The (100) surface of In₃PAs₂ (Imm2, no. 44) (8.5 Å film) was studied in WC, where its electron affinity χ equals 3.9 eV.

A sheet of Sb2SeTe2 (P-1) (1 layer) was studied in DFT (LDA), where its electron affinity χ equals 4.7 eV.

As at the Se position (AsSe) in CdAg₂SiS₃Se (Cm, no. 8) (1 in 4) was studied in DFT-PBEsol, where its substitutional energy equals 1.4 eV.

Hg substituting for In in La2InGe2 (P4/mbm) (1 in 6) was studied in DFT-r2SCAN, where its substitutional energy equals 0.2 eV.

Within DFT (LDA), a sheet of TeSe₂ (C2/m, no. 12) (4 layers) is found to have a me* of 0.19 m_e.

Within GAM, HfY₂CaP₄ (P2/m, no. 10) is found to have a density of states N(E) averaged over approximately EF ± 0.4 eV of 0.153 states/eV per atom.

Within HSE06+D3(BJ), Na at the Ni position (NaNi) in CdI2-type NiO₂ (1 in 9) is found to have a calculated max. energy gap near EF of 0.690 eV, a calculated highest occupied to lowest unoccupied eigenvalue gap of 0.690 eV, a net spin magnetization integrated over the cell of 3 μB and a maximum local spin moment of 0.473 μB.

Within DFT-r2SCAN, the (010) surface of CsAsH₂ (Cm, no. 8) (11.9 Å film) is found to have an ionisation energy of 3.6 eV.